Al6IrSi2 (space group P31m, #157), Ag_Ir center, 1 in 6 / PBEsol / substitutional energy 2.88 eV
SnHf2SSe5 (space group Cm, #8), Sb_Se center (site 3 of 3), 1 in 30 / rVV10 (remark: doubtful) / substitutional energy 1.00 eV
VCa2O3 (space group Immm, #71), Cl_O center (site 1 of 2), 1 in 24 / SOGGA (remark: doubtful: it includes the strain energy of another functional's geometry) / substitutional energy 4.69 eV
ordered W0.75Mo0.25 (space group Fm-3m, #225), Ta_W center (next to 8 W), 1 in 24 / r2SCAN+SOC (remark: doubtful) / substitutional energy -0.46 eV
Nb4GeC2Sb (space group P-6m2, #187), Ga_Ge center, 1 in 4 / HSE06 / substitutional energy 0.12 eV
Pt5S5Se3Te2 (space group P3m1, #156), Bi_Se center (site 1 of 3), 1 in 9 / optB88-vdW (remark: doubtful: it includes the strain energy of another functional's geometry) / substitutional energy 0.46 eV
In3Rh2Sc3 (space group P-62m, #189), Sn_In center, 1 in 9 / r2SCAN+SOC (remark: doubtful: it includes the strain energy of another functional's geometry) / substitutional energy -0.18 eV
D019 SnNi3, Cd_Ni center, 1 in 18 / r2SCAN / substitutional energy 1.11 eV
enargite-type copper selenophosphate, Pb_Cu center (site 1 of 2), 1 in 12 / LDA (remark: doubtful: it includes the strain energy of another functional's geometry) / substitutional energy 0.86 eV
ScSrP (space group P4/nmm, #129), Cl_P center, 1 in 8 / r2SCAN / substitutional energy 0.69 eV
tantalum dioxyfluoride (space group Ima2, #46), Mo_Ta center, 1 in 8 / r2SCAN (remark: doubtful: it includes the strain energy of another functional's geometry) / substitutional energy 3.84 eV
CuPdCa2P2 (space group P-6m2, #187), Ag_Pd center, 1 in 4 / r2SCAN+rVV10 / substitutional energy 0.92 eV
orthorhombic lanthanum gallate (space group Pnma, #62), In_Ga center, 1 in 8 / r2SCAN+rVV10 (remark: doubtful: it includes the strain energy of another functional's geometry) / substitutional energy 1.40 eV
stannite HgCu2GeS4 (space group I-42m, #121), Pd_Hg center, 1 in 4 / r2SCAN / substitutional energy 0.30 eV
BaTiO3 (space group Amm2), Se substituting for Ti, 1 in 6 / MS1 (remark: doubtful: it includes the strain energy of another functional's geometry) / substitutional energy 7.89 eV
NiPtSr6 (space group P-31c, #163), Ir_Pt center, 1 in 4 / r2SCAN+rVV10 / substitutional energy 1.59 eV
copper bismuth oxide (space group I4/mmm, #139), Al_Cu center, 1 in 5 / PET-MAD-S 1.6 (machine-learned potential) / substitutional energy -4.17 eV
Sr3B2O6 (space group R-3c), Si substituting for B, 1 in 8 / PET-OMat-S (machine-learned potential) / substitutional energy 1.65 eV
stannite-type copper zinc germanium selenide, In_Cu center, 1 in 10 / LDA (remark: doubtful: it includes the strain energy of another functional's geometry) / substitutional energy 0.79 eV
tungsten(VI) oxide (space group P-421m, #113), Zr_W center, 1 in 8 / HSE06 (remark: doubtful: it includes the strain energy of another functional's geometry) / substitutional energy 2.07 eV
PdMoHf2 (space group P4/mmm, #123), Pb_Mo center, 1 in 8 / r2SCAN+SOC (remark: doubtful: it includes the strain energy of another functional's geometry) / substitutional energy 0.84 eV
ZnCd3SSe3 (space group Pm, #6), In_Cd center (site 1 of 3), 1 in 12 / PBEsol / substitutional energy 0.84 eV
CuScGe (space group P31m, #157), Si_Ge center (next to 3 Cu and 6 Sc), 1 in 9 / r2SCAN / substitutional energy 0.06 eV
ordered Ga0.25Al0.75Sb (space group Amm2, #38), Te_Sb center (next to 4 Al), 1 in 16 / PBEsol / substitutional energy 0.37 eV
SnAgY2 (space group P4/mmm, #123), Au_Ag center, 1 in 8 / PBEsol / substitutional energy -0.85 eV
Fe2CaSi2 (space group I4/mmm, #139), Ge_Si center, 1 in 10 / HSE06 (remark: doubtful: it includes the strain energy of another functional's geometry) / substitutional energy -0.13 eV
ScPd (space group Pm-3m), Cd substituting for Pd, 1 in 16 / PET-OMat-S (machine-learned potential) / substitutional energy 1.38 eV
tetragonal HgBeS₂ (space group I-42d, No. 122), Ag incorporated on the Be sublattice, 1 of 8 replaced / PBEsol / substitutional energy 2.98 eV
RuLaBa2O6 (space group P-1, #2), Co_Ru center, 1 in 4 / r2SCAN+rVV10 (remark: not the ground state; doubtful: it includes the strain energy of another functional's geometry) / substitutional energy 1.91 eV
AlGa2Hf2 (space group P4/mbm, #127), Sc_Hf center, 1 in 16 / r2SCAN+SOC (remark: doubtful: it includes the strain energy of another functional's geometry) / substitutional energy -0.52 eV
Ti3SiO (space group Cmcm, #63), F_O center, 1 in 6 / r2SCAN / substitutional energy 2.15 eV
boron monoselenide, Ga_B center in a sheet, 1 in 32 / r2SCAN+D3(BJ)-ATM (remark: doubtful: it includes the strain energy of another functional's geometry) / substitutional energy 0.25 eV